Calculated properties

* CdBr2 as a crystalline solid, layer lattice, sp. gr. P63mc, primitive-cell Z = 2: r2SCAN+rVV10//rev-vdW-DF2 (remark: the same calculation in rev-vdW-DF2 missed its lab check on differences between like compounds; melting and decomposition are ignored) common logarithm of the equilibrium vapor pressure in Pa at 25 °C -17.1, common logarithm of the equilibrium vapor pressure in Pa at 350 °C -1.1, common logarithm of the equilibrium vapor pressure in Pa at 400 °C -0.1, common logarithm of the equilibrium vapor pressure in Pa at 450 °C 0.9, T_sub(P_vap = 1 Torr) 806 K
* solid Ga2(C5H10N)2(Me)4 (C5H10N has SMILES [NH-]C1CCCC1), molecular crystal, space group P21, hypothetical packing copied from the Al analogue: r2SCAN-D4//rev-vdW-DF2 (remark: the same calculation in rev-vdW-DF2 missed its lab check on differences between like compounds; melting and decomposition are ignored; this method overstates metal-organics' vapor pressures, on average over tenfold) common logarithm of the equilibrium vapor pressure in Pa at 25 °C -1.2, common logarithm of the equilibrium vapor pressure in Pa at 75 °C 1.5, common logarithm of the equilibrium vapor pressure in Pa at 125 °C 3.6, common logarithm of the equilibrium vapor pressure in Pa at 175 °C 5.2, T_sub(P_vap = 1 Torr) 361 K